At the r2SCAN+D4 level, Ga<sub>2</sub>AlPO<sub>7</sub> (space group Cm, monoclinic) shows an energy of formation of -2.53 eV per atom.